Calculated properties

Q: What does r²SCAN give for CeCuH4 in Ama2 (at 300 K) (remark: metallic, and in good metals electrons carry most of the heat; the lattice part leaves out scattering by electrons, so may be too high)?
A: The κL is 11 W/(m·K), the lattice thermal conductivity without isotope scattering is 11 W/(m·K), the lattice thermal conductivity κL for 100 nm grains is 6.7 W/(m·K), the thermal diffusivity of the lattice is 5.0 mm²/s, the ρc_v is 2.09 MJ/(m³ K) and the mode-heat-capacity-weighted average anharmonic linewidth as a percentage of frequency is 3.1.